compound & case & functional & remark & overall mean magnitude of the ¹¹⁵In NMR quadrupolar coupling C_Q [MHz] & mean indium-115 quadrupolar coupling magnitude C_Q for the 18 atoms with 5 oxygen nearest neighbours [MHz] & mean indium-115 quadrupolar coupling magnitude C_Q for the 4 atoms with 6 oxygen nearest neighbours [MHz] \\
\hline
amorphous InGaZnO4 with a low mass density of 5.24 g cm⁻³ & 24 In atoms, pristine structure from quench run 4 & r²SCAN with semicore states & such values missed their lab check, which had only other elements; a learned potential made the glass & 240 & 230 & 236 \\